## HfSn₂PtS₈ in C2/m, -1.5% biaxial strain in the (100) plane
DFT (PBEsol) results
average volume per atom: 22 Å³/atom